{"formula": "4H-carborundum", "case": "vanadium incorporated on the carbon sublattice, 4H, C k site, +3 charge state, off-center V, resembling a vacancy–interstitial pair", "xc": "HSE06 hybrid DFT", "remark": "from a small supercell, whose images affect the defect strongly", "distance from V to Si (the 4th nearest Si among the neighbors of V and of its starting site) [Å]": 3.43, "stretching force constant between V and Si (the 4th nearest Si among the neighbors of V and of its starting site) [eV/Å²]": -1.1}